surface reaction CH$_3$OH_ads → CH$_2$OH_ads + H_ads on Mo(110) with 1.8 × 10¹⁴ cm⁻² of preadsorbed CH$_2$CHCHCH$_2$, 1.12 nm² cell | rev-vdW-DF2 (remark: this method missed its lab check on clean surfaces' barriers; the layer has a lower arrangement that the search missed; any barrier to entering the layer is left out) | energy of the activated complex relative to the reactant in the gas phase: 0.04 eV
reaction Rh(EtCp)(chd)* → Rh(chd)* + (EtCp)* on Rh(111) precovered with 1.3 (EtCp) per nm², 1.57 nm² cell, chd: 1,3-cyclohexadiene | RPBE//rev-vdW-DF2 (remark: the path may rise further; any barrier to entering the layer is left out; only an estimate, as no saddle converged) | energy of the activated complex relative to the reactant in the gas phase: 1.79 eV
the reaction Ir(C2H4)2(acac)* → Ir(C2H4)(acac)* + C2H4* on Ir(211) precovered with 2.2 Si per nm², 1.82 nm² cell, acac: acetylacetonate | r2SCAN+rVV10//rev-vdW-DF2 (remark: the same calculation in rev-vdW-DF2 missed its lab check on clean surfaces' barriers; only an estimate, as no saddle converged) | energy of the activated complex relative to the reactant in the gas phase: -3.66 eV
the reaction N2H4* → 2 NH2* on Ru(0001) precovered with 2.9 CH2CHCH2 per nm², 1.02 nm² cell | optB88-vdW//rev-vdW-DF2 (remark: the same calculation in rev-vdW-DF2 missed its lab check on clean surfaces' barriers; any barrier to entering the layer is left out) | energy of the activated complex relative to the reactant in the gas phase: -0.73 eV